Computed values

Crystal & System & Functional & Remark & Reaction energy (electronic) [eV] & Reaction free energy at 200 °C with each gas at 1 bar [eV] & Reaction free energy at 300 °C with each gas at 1 bar [eV] & Reaction free energy at 400 °C with each gas at 1 bar [eV] \\
\hline
the reaction PtF6(g) + 1/2 B2H6(g) → Pt(s) + BF3(g) + 3 HF(g) & - & optB88-vdW//rev-vdW-DF2 & this method missed its lab check, putting depositions too far uphill & -11.53 & -13.09 & -13.42 & -13.76 \\
the reaction Cu(hfac)2(g) + 7 N2O(g) → Cu(s) + 5/2 CF4(g) + 7/2 CO2(g) + 4 CO(g) + 7 N2(g) + 2 HF(g) & hfac: hexafluoroacetylacetonate & RPBE//rev-vdW-DF2 & this method missed its lab check, putting depositions too far uphill & -17.57 & -26.42 & -28.09 & -29.77 \\
the reaction Ir(hfac)(CO)2(g) + 5/2 O3(g) → Ir(s) + CF3CHO(g) + 3/2 CF2O(g) + 1/2 CO2(g) + 3 CO(g) + 5/2 O2(g) & hfac: hexafluoroacetylacetonate & rev-vdW-DF2 & this method missed its lab check, putting depositions too far uphill & -5.33 & -9.43 & -10.23 & -11.02 \\
net deposition reaction Mo(C$_{6}$H$_{6}$)$_{2}$ (g) + 2 SiH$_{3}$N(CH$_{3}$)$_{2}$ (g) -> MoSi$_{2}$ (s) + 2 C$_{6}$H$_{6}$ (g) + 2 CH$_{3}$NCH$_{2}$ (g) + 4 H$_{2}$ (g) & - & RPBE//rev-vdW-DF2 & this method missed its lab check, putting depositions too far uphill & -0.85 & -4.31 & -4.93 & -5.56 \\